DFT results

Si(100)-(2×1) passivated with one Cl per dimer atom (two per dimer), etch step (*Si)2(*SiCl)SiCl → the surface without it + SiCl2(g) (SiCl2 leaving, with its neighbour's Cl), 1.18 nm² surface cell | transition-state theory on rev-vdW-DF2//r²SCAN+rVV10 (remark: r2SCAN+rVV10 missed its lab check on barriers; for the first to leave a perfect terrace; the products lie above the transition state) | decimal logarithm of the rate constant for surmounting the barrier (s⁻¹) at T = 25 °C: -59.4 | decimal logarithm of the rate constant for surmounting the barrier (s⁻¹) at T = 250 °C: -27.5 | decimal logarithm of the rate constant for surmounting the barrier (s⁻¹) at T = 600 °C: -10.5